rev-vdW-DF2 run on MoPt2-type VPt2, (001) face, film thickness 4.2 Å finished: work function φ = 5.68 eV